DFT results

Formula; Symmetry; Case; Method; Surface energy per unit area [J m⁻²]
NiIrSi2; Pmn21; (100) surface, 5.2 Å film; PET-OMat-S (machine-learned potential); 1.84
Al2B3P5 (010) surface; No. 8; 6.8 Å film; PET-MAD-S 1.6 (machine-learned potential); 1.14